Simulation summary

NaAuSn [Pnma], r2SCAN structure, axes b < a < c; LAK + Boltzmann transport with a constant mean free path (remark: the same calculation in r2SCAN missed its lab check); 295 K Hall concentration (unsigned, from the mean Hall coefficient) 2.68 ×10²² cm⁻³; μH/λ at 295 K (mean free path λ in nm) 0.914 cm²/(V s)
pristine NiSi(010) in the Pnma setting with b as the smallest lattice parameter, C atom (bonded to 2 H, C and Ga; one of 2 alike) of intact adsorbed GaEt3, coverage 0.89 per nm²; PBEsol ΔSCF on r2SCAN+rVV10 geometries (remark: its lab check passed, but had no case like this; the thin slab distorts; the surface is metastable, as it has a lower form; partly dissociated, with a bond stretched by over 18%; at best metastable, as a reacted form is lower); binding energy of the C 1s photoemission line (zero at the Fermi level, calibrated using one measured line) 283.53 eV
Ru2Al3 [I4/mmm], interstitial Cl, most stable site, Cl next to 2 Al and 4 Ru, Cl taken from HCl with release of H2; PBEsol on rescaled r2SCAN geometries (remark: not checked against measurements); E_sol (no ZPE) 4.79 eV; zero-point-corrected dissolution energy (zero-point term from r²SCAN) 4.81 eV
OH-covered β-Ga₂O₃(010) with 5.8 terminal OH nm⁻² and 5.8 bridging OH nm⁻², band of the Ga-O stretch of OH bonded to Ga (the 3rd highest in wavenumber of 3 such; 2 modes per cell), 1.4 nm² cell; DFT (PBEsol) (remark: such values missed their lab check in r2SCAN+rVV10); harmonic band position averaged over modes with intensities as weights 458 1/cm
SiMe3(OH) adsorbed on β-Si3N4(0001) with 6.0 NH2 and 6.0 NH per nm², coverage 0.67 per nm², intact; HSE06-D3//r2SCAN+rVV10 (remark: not checked against measurements); adsorption energy (negative if bound) -0.70 eV
interstitial H in a stack of orthorhombic Hf0.5Zr0.5O2 between W(001) electrodes with 6.0 more O per nm², 8.5 Å from the electrode's outer plane at interface 2, in the orthorhombic Hf0.5Zr0.5O2, 7.5×10¹³ per cm²; DFT (r2SCAN) (remark: one site in one model); charge state q(EF = EF,electrode) 1 e; electron transfer to the electrode from the defect (QTAIM/Bader), number of electrons 0.38; Bader partial charge of H 0.57 e; nearest-neighbour distance of the H atom (H–O) 0.970 Å
(2×1)-reconstructed Si₀.₅Ge₀.₅(100) surface with every dimer atom capped by a single Cl, after adsorbing 19.6 × 10¹⁴ O atoms/cm², removal of one surface atom as SiCl(g), 1.23 nm² cell; HSE06//r2SCAN+rVV10 (remark: not checked against measurements; a rebuilt layer, which a real surface needn't reach; an upper bound; one random arrangement of the alloy); lowest removal energy found among the sites, with any ligands supplied by the surface 12.76 eV
reaction HMe-amd* → Me-amd* + H* on Rh(111), HMe-amd: N,N'-dimethylacetamidine, Me-amd: N,N'-dimethylacetamidinate; RPBE//rev-vdW-DF2; barrier height from the adsorbed reactant to the transition state 0.46 eV; transition-state level on the energy profile, with the gas-phase reactant as zero 0.26 eV
reaction GaHI(g) + e⁻ → GaH⁺(g) + I(g) + 2e⁻; CCSD(T)//ωB97X-D3(BJ) (remark: not checked against measurements); thermodynamic energy threshold E_thr at 0 K 10.10 eV
amorphous InGaZnO_x (In/Ga/Zn molar ratio 3/1/2), In atom (bonded to 5 O at 2.07 to 2.21 Å), defect-free, quenched sample 1; DFT (r2SCAN) (remark: such values missed their lab check, which had only other elements; a learned potential made the glass); ¹¹⁵In NMR quadrupolar coupling parameter C_Q -137 MHz; electric-field-gradient (EFG) asymmetry η 0.77
the reaction CHCHCCHCHC* + O* → CCHCHCCHC* + OH* on Ru(10-11); harmonic transition-state theory on RPBE//rev-vdW-DF2; log10 of the forward rate constant in site⁻¹ s⁻¹ at 200 °C and unit coverages -2.1; log10 of the forward rate constant in site⁻¹ s⁻¹ at 300 °C and unit coverages 0.6; log10 of the forward rate constant in site⁻¹ s⁻¹ at 400 °C and unit coverages 2.5; base-10 logarithm of the per-site reverse rate constant in s⁻¹ at 300 °C and unit coverages 1.4
interstitial H atom in the vicinity of the a-Al₂O₃/a-SiO₂ interface, 0.3 Å into the amorphous SiO2 from interface 2, bonded to 1 O at charge +1, bonded to 1 Al at charge -1; hybrid DFT (HSE06) (remark: one site in one model; its depth differs with its charge); net magnetic moment (spin only) in charge state -1 0.00 μ_B; shortest bond length of the H atom, to Al, charge state -1 1.66 Å; IAO charge on the hydrogen atom (q = -1) -0.27 e
cubic Cu [Fm3̄m], manganese as a solute on the (111) face, unreconstructed, with the B step (close-packed, with a triangular microfacet), on the vicinal (332) surface with terraces 11.7 Å wide, one Mn per 7.6 Å of step, with Mn attached to the step as an adatom; r2SCAN+rVV10 on rescaled PBEsol geometries; Mn magnetic moment 4.3 μ_B
4H-SiC [P6₃mc], tin incorporated on the silicon sublattice (SnSi), 4H polytype, hexagonal (h) Si site, neutral, averaged over directions; r2SCAN + T-matrix and Boltzmann transport (remark: this method missed its lab check; rough, as it's largely extrapolated to long waves); κL at 300 K with 1 × 10²¹ defects/cm³ 59.8 W/m·K
dangling bond of N3≡Ga• type near the Si₃N₄ interface with both polar faces of Al₀.₂₅Ga₀.₇₅N, 0.6 Å into the Al0.25Ga0.75N from interface 1, the metal face, (0001), of Al0.25Ga0.75N against Si3N4, total charge 0, reaction: Ga• + H2O → Ga-OH + H; HISS (remark: one path at one site in one model; the bonds that change differ from those named; a higher saddle may be missing; not checked against measurements); ETS − E(DB⁰) − E(H₂O, gas) 0.81 eV
gaseous Ti(OiPr)3⁻, singlet, anion of: triisopropoxotitanium; PBE0-D3(BJ)//ωB97X-D3(BJ); relative electronic energy of the triplet (singlet = 0) 0.09 eV
α-quartz SiO₂ [P3₂21], palladium hopping between interstitial positions, path: the lowest for long-range travel along one line, charge +1; DFT (PBEsol) (remark: a rival form or path lies close; not checked against measurements); pressure derivative of the migration barrier, dE_m/dP 6.1 Å3
electron-attachment-induced AsH₃ loss from gas-phase HfCl₄(AsH₃) giving HfCl₄⁻; B2GP-PLYP-D3(BJ)//ωB97X-D3(BJ) (remark: not checked against measurements); thermodynamic energy threshold E_thr at 0 K -0.64 eV
osbornite (TiN), boron incorporated on the nitrogen sublattice (BN); DFT (PBEsol) (remark: not checked against measurements); diagonal component of the isotropic elastic dipole tensor, P11 = P22 = P33 (positive for lattice expansion) 5.7 eV
pair of neutral Tc and Pb atoms in vacuum, lowest electronic state found; scalar-relativistic r2SCAN; highest occupied molecular orbital (HOMO) energy at r = 0.4 Å -3.65 eV; highest occupied molecular orbital (HOMO) energy at r = 0.45 Å -3.50 eV; highest occupied molecular orbital (HOMO) energy at r = 0.5 Å -4.87 eV; highest occupied molecular orbital (HOMO) energy at r = 0.6 Å -4.56 eV; highest occupied molecular orbital (HOMO) energy at r = 0.7 Å -4.67 eV; highest occupied molecular orbital (HOMO) energy at r = 0.8 Å -4.72 eV
reaction Al(dmap)Cl2* → AlCl2* + dmap* on Al/Ni-terminated NiAl(110), dmap: 1-dimethylamino-2-propoxide; rev-vdW-DF2 (remark: DFT didn't follow the whole path); Al-N separation at the saddle point for the dissociating bond 3.23 Å; ν_imag of the transition state (magnitude, slab frozen) 76 1/cm; Q_ads^TS (Bader, net) -0.58 e; zero-point energy correction to the forward activation energy -0.05 eV
am-In₂O₃, O atom (bonded to 3 In; 3.63 Å from the defect) at an O vacancy holding one H (charge +1; as H on metal; the missing O was bonded to 3 In; nearest metals In at 1.9 Å, In at 2.3 Å, In at 2.4 Å, In at 3.4 Å and In at 4.0 Å); DFT (r2SCAN) (remark: not checked against measurements; a learned potential made the glass; without the cell's charged background, about 0.2 eV higher per unit of positive charge; with the core hole its sign may differ); ΔEB(O 1s, initial state) with respect to the pristine-film O average -0.05 eV; initial-state O 1s core-level binding energy shift relative to the same atom in the defect-free structure 0.00 eV
gaseous AlBr3(PMe3)⁻, doublet, anion of: tribromo(trimethylphosphine)aluminium; ωB97X-D3(BJ); Al Hirshfeld charge 0.07 e; Hirshfeld partial charge on each bromine atom -0.37 e; Hirshfeld charge on the trimethylphosphine ligand 0.05 e; Hirshfeld spin population on the Al atom 0.61; Hirshfeld atomic spin population of each Br 0.12; Hirshfeld α − β electron population of the P(CH₃)₃ ligand 0.01
the gas-phase oxidative addition Ir(MeCp) + SiH2Cl2 → Ir(SiH2Cl)(MeCp)Cl; collision theory for hard spheres 5 Å across (remark: not checked against measurements; no saddle was found, and the real rate may be far lower; needs a change of spin, so may be far slower; may be far slower at low pressure); upper limit of log10 of the reaction rate constant in cm³ per molecule per second (S = 0 pathway, 100 °C, P → ∞) -9.6; upper limit of log10 of the reaction rate constant in cm³ per molecule per second (S = 0 pathway, 200 °C, P → ∞) -9.5; upper limit of log10 of the reaction rate constant in cm³ per molecule per second (S = 0 pathway, 300 °C, P → ∞) -9.5; upper limit of log10 of the reaction rate constant in cm³ per molecule per second (S = 0 pathway, 400 °C, P → ∞) -9.5